crystal & theory & shortest bond from adsorbate C to surface Ru [Å] & shortest bond from adsorbate H to surface Ru [Å] & longest C-H bond length within the adsorbate [Å] & longest C-C bond length within the adsorbate [Å] \\
\hline
CH2CHCHCH adsorbed on Ru(0001) & rev-vdW-DF2 & 2.04 & 2.01 & 1.16 & 1.46 \\